Simulation summary

## WN [No. 221], Ptᵢ migration
PBEsol on r²SCAN geometries results
remark: not checked against measurements
activation energy for migration in three dimensions: 4.49 eV
highest saddle-point energy along the Pt diffusion path relative to bulk Pt: 7.98 eV
relative energy of the true interstitial configuration, referenced to the most stable configuration with the atom on a host site: 1.00 eV
diffusion barrier between interstitial sites, excluding paths that rest on a host atom's site: 3.49 eV

## amorphous In-Zn oxide (In:Zn = 5:1), In atom (bonded to 4 O; to 5 O without the defect; 1.88 Å from the defect) at an O vacancy (charge 0; the missing O was bonded to 3 In; nearest metals In at 1.6 Å, In at 1.9 Å, In at 2.1 Å, In at 3.6 Å and In at 3.6 Å)
LAK on r²SCAN geometries results
remark: such values missed their lab check, which had only other elements; a learned potential made the glass
C_Q(¹¹⁵In): 280 MHz